{"formula": "a Ge dangling bond (backed by three Ge) near the interface of SiO2 on Ge(001)", "case": "0.7 Å into the Ge from interface 1, total charge 0, reaction: Ge• + HF → Ge-F + H", "xc": "LC-ωPBE", "remark": "one path at one site in one model; the released atom ends up bonded, not free; an end point may not be fully relaxed; not checked against measurements", "forward activation energy [eV]": 1.90, "backward barrier [eV]": 1.50, "energy of reaction (final minus initial state) [eV]": 0.40}
{"formula": "an N dangling bond (backed by two Si) near the interface of Si3N4 on Si(001)", "case": "0.1 Å into the amorphous Si3N4 from interface 1, total charge 0, reaction: N-H → bare N + H in a nearby bond", "xc": "HISS", "remark": "one path at one site in one model; not checked against measurements", "forward activation energy [eV]": 2.71, "backward barrier [eV]": 0.96, "energy of reaction (final minus initial state) [eV]": 1.74}
{"formula": "a regular Si-O bond near the interface of Si4O5N2 on Si(001)", "case": "0.7 Å into the Si from interface 1, total charge 0, reaction: Si-O + HF → Si-F + H-O", "xc": "HSE06", "remark": "one path at one site in one model; not checked against measurements", "forward activation energy [eV]": 0.42, "backward barrier [eV]": 1.52, "energy of reaction (final minus initial state) [eV]": -1.10}
{"formula": "Si2N2O/Si(001) interface", "case": "Si dangling bond (backed by three Si, a centre of the Pb family) near the interface, 0.8 Å into the Si from interface 1, total charge 0, reaction: Si-H + H2O → Si-OH + H2", "xc": "HSE06", "remark": "one path at one site in one model; the bonds that change differ from those named; not checked against measurements", "forward activation energy [eV]": 2.09, "backward barrier [eV]": 2.20, "energy of reaction (final minus initial state) [eV]": -0.11}